Crystal, Functional, Shortest distance to an Pt atom at the transition state of the lowest-barrier hop [Å], z_TS − z_top(clean) for the lowest-barrier hop [Å], Bader charge at the saddle point of the lowest-barrier hop [e], Absolute Hirshfeld spin moment of the adatom at the saddle point of the easiest hop [μ_B]
a single F adatom on Pt(100), r²SCAN+rVV10, 1.97, 1.82, -0.59, 0.00